{"formula": "tetragonal Cu2InGaTe4", "sg": "I-42m", "case": "hole transport", "xc": "r2SCAN + spin-orbit coupling", "remark": "The undoped crystal's own electrons and holes change the coefficient by 10 μV/K or more up to 10¹⁸ per cm³ at 300 K, up to 10¹⁹ at 600 K and up to 10²⁰ at 900 K, and the second set's often at heavier doping and lower temperature too. Those values, of which some even have their sign reversed, hang on the gap, and on giving electrons and holes the same relaxation time. r2SCAN usually makes a gap too narrow. HSE06 gives these bands a gap of 0.62 eV", "Seebeck coefficient α for a doping density of 1e+18/cm³ at 300 K [μV K⁻¹]": 182, "Seebeck coefficient α for a doping density of 1e+19/cm³ at 300 K [μV K⁻¹]": 238, "Seebeck coefficient α for a doping density of 1e+20/cm³ at 300 K [μV K⁻¹]": 91, "Seebeck coefficient α for a doping density of 1e+21/cm³ at 300 K [μV K⁻¹]": 33}
{"formula": "tetragonal LaMnO4", "sg": "I41/amd", "xc": "r2SCAN+U", "single-axis rms displacement u_rms (La, 0 K) [Å]": 0.034, "single-axis rms displacement u_rms (Mn, 0 K) [Å]": 0.039, "single-axis rms displacement u_rms (O, 0 K) [Å]": 0.064}
{"formula": "tetragonal Ba3Mn2O6", "sg": "I4/mmm", "case": "T = 300 K", "xc": "r2SCAN+U", "cubic force at classical thermal amplitudes (% of harmonic)": 18, "percentage share of four-phonon interactions in the scattering of heat-conducting phonons": 5, "tunnelling contribution as a percentage of thermal conductivity": 10}
{"formula": "Mg3WN3", "sg": "Cmcm", "xc": "r2SCAN meta-GGA", "⟨ωph⟩ [1/cm]": 375, "Debye temperature from the first moment of the phonon density of states [K]": 720, "maximum phonon gap [1/cm]": 0, "zero-point vibrational energy [meV per atom]": 69.8, "specific heat at constant volume at 298 K [kJ/(kg K)]": 0.439}
{"formula": "rhombohedral Ba3MgPtO6", "sg": "R-3c", "case": "T = 600 K", "xc": "r2SCAN meta-GGA", "lattice thermal conductivity κL [W/(m·K)]": 2.6, "phonon thermal conductivity of the isotopically pure crystal [W/(m·K)]": 2.6, "lattice thermal conductivity at a grain size of 100 nm [W/(m·K)]": 2.1, "lattice thermal diffusivity (D_lat) [mm²/s]": 1.0, "constant-volume heat capacity [MJ/(m³ K)]": 2.56, "heat-capacity-weighted mean anharmonic linewidth relative to frequency (%)": 4.9}
{"formula": "NiInF6", "sg": "P-1", "xc": "r2SCAN+U", "lattice vibrational free energy at 50 K [meV per atom]": 54, "lattice vibrational free energy at 100 K [meV per atom]": 52, "lattice vibrational free energy at 200 K [meV per atom]": 41, "lattice vibrational free energy at 298 K [meV per atom]": 21, "lattice vibrational free energy at 600 K [meV per atom]": -78, "lattice vibrational free energy at 1000 K [meV per atom]": -267}
{"formula": "orthorhombic Sb6O7(SO4)2", "sg": "Ccc2", "xc": "r2SCAN meta-GGA", "spontaneous polarization [μC/cm²]": 59.4, "switching energy barrier ΔE (upper limit) [meV per atom]": 59.5, "upper limit on the depth of the polar energy well [meV per atom]": 59.5, "upper bound on the ideal switching field [MV/cm]": 25.1, "total-energy difference E(nonpolar reference) − E(polar) [meV per atom]": 59.5}
{"formula": "tetragonal AgZn2AlTe4", "sg": "I-42m", "xc": "r2SCAN + spin-orbit coupling", "σaa/τ at zero doping and T = 900 K [×10¹⁸ per Ω m s]": 0.00055, "intrinsic c-axis conductivity normalised by the relaxation time τ at 900 K [×10¹⁸ per Ω m s]": 0.00054}
{"formula": "AuCu3-type LaTl3", "xc": "PBEsol + spin-orbit coupling", "dimensionless electron–phonon coupling (EPC) strength λ": 0.67, "relative contribution of the three lowest phonon branches to λ [%]": 29, "critical temperature for superconductivity [K]": 1.9, "Tc^aniso [K]": 1.9, "Tc^McMillan [K]": 2.0, "Tc (Allen-Dynes) [K]": 2.1, "experiment": "superconducting temperature 1.63 K (AuCu3 type)"}
{"formula": "monoclinic Y2Cl3", "sg": "C2/m", "case": "T = 300 K", "xc": "r2SCAN+rVV10", "lattice thermal conductivity κL of an individual 100 nm crystallite along the a axis [W/(m·K)]": 1.5, "κL along b in a single 100 nm grain [W/(m·K)]": 4.6, "κL along c in a single 100 nm grain [W/(m·K)]": 1.8}
{"formula": "AuO", "sg": "C2/c", "case": "electrons", "xc": "r2SCAN + spin-orbit coupling", "remark": "The undoped crystal's own electrons and holes change the coefficient by 10 μV/K or more up to 10²¹ per cm³ at 300 K, up to 10²¹ at 600 K and up to 10²¹ at 900 K, and the second set's often at heavier doping and lower temperature too. Those values hang on the overlap, and on giving electrons and holes the same relaxation time. r2SCAN can close a real gap. HSE06 gives these bands a gap of 0.08 eV", "Seebeck coefficient α for a doping density of 1e+18/cm³ at 300 K [μV K⁻¹]": -4, "Seebeck coefficient α for a doping density of 1e+19/cm³ at 300 K [μV K⁻¹]": -4, "Seebeck coefficient α for a doping density of 1e+20/cm³ at 300 K [μV K⁻¹]": -8, "Seebeck coefficient α for a doping density of 1e+21/cm³ at 300 K [μV K⁻¹]": -33}
{"formula": "TbMnO3", "sg": "Pnma", "xc": "r2SCAN+U and HSE06", "ωLO,max [1/cm]": 703}
{"formula": "CuPS4", "sg": "C2/c", "xc": "r2SCAN+rVV10", "high-frequency edge of the phonon DOS [1/cm]": 631, "frequency of the highest longitudinal optical (LO) mode at the Γ point [1/cm]": 631}
{"formula": "monoclinic SrCa3Sn4O12", "sg": "Pm", "xc": "r2SCAN meta-GGA", "remark": "signs depend on the cell's orientation", "piezoelectric strain constant d11 [pC/N]": -0.7, "piezoelectric strain constant d12 [pC/N]": 0.5, "piezoelectric strain constant d13 [pC/N]": 0.0, "piezoelectric strain constant d15 [pC/N]": -1.1, "piezoelectric strain constant d24 [pC/N]": -0.9, "piezoelectric strain constant d26 [pC/N]": -2.0}
{"formula": "rhombohedral Ba2LuBiO6", "sg": "R-3", "xc": "r2SCAN meta-GGA", "static εr": 23.8}
{"formula": "hexagonal HoNiAl", "sg": "P-62m", "xc": "r2SCAN meta-GGA", "plasma frequency [eV]": 4.1, "r.m.s. band velocity at the Fermi level [×10⁶ m/s]": 0.38, "ω_log [meV]": 13, "root-mean-square phonon energy ħω_2 weighted by electron–phonon coupling [meV]": 18, "electron-phonon coupling constant λ times mean square phonon energy [meV²]": 180, "phonon energy at which the cumulative electron-phonon coupling λ(ω) reaches half its total [meV]": 12}
{"formula": "monoclinic GaTeS3", "sg": "P21/c", "case": "T = 300 K", "xc": "r2SCAN+rVV10", "lattice thermal conductivity κL [W/(m·K)]": 0.92, "phonon thermal conductivity of the isotopically pure crystal [W/(m·K)]": 0.93, "lattice thermal conductivity at a grain size of 100 nm [W/(m·K)]": 0.78, "lattice thermal diffusivity (D_lat) [mm²/s]": 0.61, "constant-volume heat capacity [MJ/(m³ K)]": 1.50, "heat-capacity-weighted mean anharmonic linewidth relative to frequency (%)": 2.2}
{"formula": "trigonal Pb2(BO3)Br", "sg": "P321", "xc": "r2SCAN meta-GGA", "remark": "signs depend on the cell's orientation", "bare electronic contribution to r11 [pm/V]": 1.16, "bare electronic contribution to r41 [pm/V]": 0.00}
{"formula": "orthorhombic CuHg2AlTe4", "sg": "Pmn21", "case": "conduction-band electrons", "xc": "HSE06 + spin-orbit coupling", "Seebeck coefficient α for a doping density of 1e+18/cm³ at 900 K [μV K⁻¹]": -342, "Seebeck coefficient α for a doping density of 1e+19/cm³ at 900 K [μV K⁻¹]": -177, "Seebeck coefficient α for a doping density of 1e+20/cm³ at 900 K [μV K⁻¹]": -123}
{"formula": "Ba2BiSbO6", "sg": "C2/m", "case": "electrons", "xc": "HSE06 + spin-orbit coupling", "Seebeck coefficient α for a doping density of 1e+18/cm³ at 300 K [μV K⁻¹]": -438, "Seebeck coefficient α for a doping density of 1e+19/cm³ at 300 K [μV K⁻¹]": -249, "Seebeck coefficient α for a doping density of 1e+20/cm³ at 300 K [μV K⁻¹]": -112, "Seebeck coefficient α for a doping density of 1e+21/cm³ at 300 K [μV K⁻¹]": -40}
{"formula": "monoclinic ZrGeF6", "sg": "P2/c", "case": "hole transport", "xc": "HSE06 + spin-orbit coupling", "Seebeck coefficient α for a doping density of 1e+18/cm³ at 900 K [μV K⁻¹]": 786, "Seebeck coefficient α for a doping density of 1e+19/cm³ at 900 K [μV K⁻¹]": 587, "Seebeck coefficient α for a doping density of 1e+20/cm³ at 900 K [μV K⁻¹]": 390, "Seebeck coefficient α for a doping density of 1e+21/cm³ at 900 K [μV K⁻¹]": 196}
{"formula": "Ba2ZnGe2OS6", "sg": "P-421m", "xc": "r2SCAN meta-GGA", "n (E ⊥ c)": 2.088, "refractive index for light polarized along the c axis": 2.131}
{"formula": "Sr11Ir4O24", "sg": "I41/a", "case": "at 300 K", "xc": "r2SCAN meta-GGA", "lattice thermal conductivity κL [W/(m·K)]": 1.1, "phonon thermal conductivity of the isotopically pure crystal [W/(m·K)]": 1.1, "lattice thermal conductivity at a grain size of 100 nm [W/(m·K)]": 0.91, "lattice thermal diffusivity (D_lat) [mm²/s]": 0.44, "constant-volume heat capacity [MJ/(m³ K)]": 2.41, "heat-capacity-weighted mean anharmonic linewidth relative to frequency (%)": 4.8}
{"formula": "trigonal CaNbSbO6", "sg": "P-31c", "xc": "r2SCAN meta-GGA", "average vibrational frequency of the calcium atoms [1/cm]": 190, "average vibrational frequency of the niobium atoms [1/cm]": 234, "average vibrational frequency of the antimony atoms [1/cm]": 229, "average vibrational frequency of the oxygen atoms [1/cm]": 450}